According to r²SCAN, intermetallic ZrTiIr (space group Pnma, #62) has a magnetic moment per atom of 0.00 μ_B/atom. According to PBE0, barium lanthanum platinum fluoride (Ba₃La₈PtF₃₂) (space group P1, #1) has a volume of 14.7 A^3/atom.